First-principles data

## bare NiSi(010), in the setting Pnma, whose b is the shortest axis, surface Si atom (bonded to 4 Ni and Si, and to O of the adsorbate; 0.1 Å above the adsorbate-free surface's top heavy atom) beside intact adsorbed acetic acid, coverage 0.89 per nm²
r2SCAN+rVV10 results
remark: the thin slab distorts; the surface is metastable, as it has a lower form; at best metastable, as a reacted form is lower
d_min(Si–Ni): 2.28 Å
distance from Si to its farthest bonded Ni neighbor: 2.40 Å
d(Si–Si): 2.48 Å
Si(surface)-O(adsorbate) bond distance: 1.68 Å